Calculated properties

| formula | space group | system | theory | calculated largest gap near E<sub>F</sub> [eV] | calculated gap between the highest occupied and lowest unoccupied levels [eV] | lab value |
|---|---|---|---|---|---|---|
| B-niobium pentoxide | C2/c, no. 15 | erbium on the niobium site, 1 in 8 | DFT (PBEsol) | 2.199 | 0.098 | undoped Nb2O5 (phase not stated): band gap = 3.4 eV (approximate) |
| Mg<sub>7</sub>O<sub>8</sub>Zn | Cm, no. 8 | neutral oxygen self-interstitial, 32-atom cell | B1WC | 4.187 | 4.187 | - |